{"formula": "C6H4HgN4S2", "sg": "C2/c", "xc": "r2SCAN+rVV10", "rms displacement at 298 K (S, a) [Å]": 0.166, "rms displacement at 298 K (S, b) [Å]": 0.192, "rms displacement at 298 K (S, c) [Å]": 0.173}
{"formula": "cesium lanthanum yttrium sulfide Cs3LaY2S6", "sg": "C2/m", "case": "absolute temperature 600 K", "xc": "r2SCAN+rVV10", "lattice thermal conductivity [W/(m K)]": 1.3, "isotopically pure lattice thermal conductivity [W/(m K)]": 1.3, "lattice thermal conductivity in 100 nm grains [W/(m K)]": 1.0, "lattice thermal diffusivity [mm²/s]": 0.95, "isochoric heat capacity [MJ/(m³ K)]": 1.37, "heat capacity weighted anharmonic linewidth percent of frequency": 3.8}
{"formula": "Bi2MgTiO6", "sg": "P1", "xc": "r²SCAN", "remark": "signs depend on the cell's orientation", "Pockels coefficient (r32) [pm/V]": -3.44, "Pockels coefficient (r21) [pm/V]": 2.69, "Pockels coefficient (r52) [pm/V]": 2.40, "Pockels coefficient (r43) [pm/V]": -2.21, "Pockels coefficient (r53) [pm/V]": 1.80, "Pockels coefficient (r41) [pm/V]": 1.57}
{"formula": "columbite-type magnesium metavanadate", "case": "negative charge carriers (e⁻)", "xc": "r2SCAN + spin-orbit coupling", "remark": "The electrons are so heavy that they may hop rather than move in bands, which the calculation assumes", "highest power factor over relaxation time (300 K) [×10¹⁰ W/(m K² s)]": 9.4, "highest power factor over relaxation time (600 K) [×10¹⁰ W/(m K² s)]": 13, "highest power factor over relaxation time (900 K) [×10¹⁰ W/(m K² s)]": 11}
{"formula": "intermetallic SrCaAuBi", "sg": "F-43m", "xc": "r2SCAN+rVV10 and r2SCAN", "strongest infrared line [cm-1]": 114, "strongest infrared line's intensity [km/mol]": 948, "total infrared intensity [km/mol]": 1179, "highest polar longitudinal frequency [cm-1]": 157}
{"formula": "rock-salt PbSe", "sg": "Fm-3m", "xc": "HSE06 + spin-orbit coupling", "undoped Seebeck coefficient with scattering by density of states (300 K) [μV/K]": -18, "undoped Seebeck coefficient with scattering by density of states (600 K) [μV/K]": -20, "undoped Seebeck coefficient with scattering by density of states (900 K) [μV/K]": -27}
{"formula": "As3Ge2PZn2", "sg": "C2", "xc": "r²SCAN", "remark": "signs depend on the cell's orientation", "ions' part of the Pockels coefficient (r61) [pm/V]": -0.70, "ions' part of the Pockels coefficient (r12) [pm/V]": -0.66, "ions' part of the Pockels coefficient (r43) [pm/V]": 0.60, "ions' part of the Pockels coefficient (r32) [pm/V]": 0.61, "ions' part of the Pockels coefficient (r41) [pm/V]": 0.39, "ions' part of the Pockels coefficient (r63) [pm/V]": 0.38}
{"formula": "hafnium titanium oxide Hf3TiO8", "sg": "P-1", "xc": "r²SCAN", "highest phonon frequency [cm-1]": 816, "highest longitudinal phonon frequency at gamma [cm-1]": 815, "mean phonon frequency [cm-1]": 376, "Debye temperature of the mean phonon frequency [K]": 720, "widest phonon gap [cm-1]": 0, "zero point energy [meV/atom]": 69.8}
{"formula": "Li2Nb4O11", "sg": "C2/m", "case": "electrons", "xc": "r2SCAN + spin-orbit coupling", "Seebeck coefficient at 900 K (doping 1e+18 per cm³) [μV/K]": -699, "Seebeck coefficient at 900 K (doping 1e+19 per cm³) [μV/K]": -500, "Seebeck coefficient at 900 K (doping 1e+20 per cm³) [μV/K]": -302, "Seebeck coefficient at 900 K (doping 1e+21 per cm³) [μV/K]": -104}
{"formula": "ZnFe(CO3)2", "sg": "P-1", "xc": "r2SCAN+U and HSE06", "static dielectric constant": 8.5}
{"formula": "Rb2NaCrF6", "sg": "Fm-3m", "case": "at 300 K", "xc": "r2SCAN+U", "frequency below which heat is carried (50%) [cm-1]": 54, "frequency below which heat is carried (90%) [cm-1]": 124}
{"formula": "barium gadolinium silver sulfide BaGdAgS3", "sg": "Cmcm", "case": "absolute temperature 300 K", "xc": "r2SCAN+rVV10", "lattice thermal conductivity [W/(m K)]": 2.1, "isotopically pure lattice thermal conductivity [W/(m K)]": 2.2, "lattice thermal conductivity in 100 nm grains [W/(m K)]": 1.6, "lattice thermal diffusivity [mm²/s]": 1.3, "isochoric heat capacity [MJ/(m³ K)]": 1.61, "heat capacity weighted anharmonic linewidth percent of frequency": 2.2}